First-principles data

Crystal; Space group; Theory; Remark; Resistivity at 300 K [μΩ cm]
CsK8Br; I4/mmm, #139; r²SCAN; relaxed again to a volume 8% larger than its try's; 10
LiAg4; I4/m; r²SCAN; -; 4
Ti8C7; Fm-3m, #225; r²SCAN; -; 27
HfTi2B6; P6/mmm, #191; r²SCAN; -; 7
ZrPdPt2; Cmcm, #63; r²SCAN; -; 16
LaZn2Si2; I4/mmm, #139; r²SCAN; -; 21
Ti3Fe2Ru; P-3m1, #164; r²SCAN; -; 6
DyCu2Al3; P6/mmm, #191; r²SCAN; -; 15
DyPdCuSi2; I-4m2, #119; r²SCAN; -; 11
TaNbMo2C2N2; Pmm2, #25; r²SCAN; -; 21
Ti6CN5; C2/m, #12; r²SCAN; -; 20
ScO; P63/mmc, #194; r²SCAN; -; 29
Tb2MgNi6Al9; P6/mmm, #191; r²SCAN; -; 18
Hf2GeSiTe2; P-4m2, #115; r²SCAN; -; 17
Hf2O; Pnnm, #58; r²SCAN; -; 26
Hf3C2O; C2/m, #12; r²SCAN; -; 24
Lu3Sc4MgIr8; P4/mmm, #123; r²SCAN; -; 3
TiV5B8; P-4m2, #115; r²SCAN; -; 15
Zr9O2N4; P-3c1, #165; r²SCAN; -; 63